Computed values

crystal  method  remark  decadic logarithm of the forward rate coefficient in s⁻¹ at 200 °C  decadic logarithm of the forward rate coefficient in s⁻¹ at 300 °C  decadic logarithm of the forward rate coefficient in s⁻¹ at 400 °C  base-10 logarithm of the per-site reverse rate constant in s⁻¹ at 300 °C and unit coverages
the reaction cyclo[C(CC)CHCHCHCHCH]* → cyclo[C(CC)CCHCHCHCH]* + H* on Ru(10-15)  harmonic transition-state theory on optB88-vdW//rev-vdW-DF2  the same calculation in rev-vdW-DF2 missed its lab check on barriers  6.1  7.3  8.1  6.8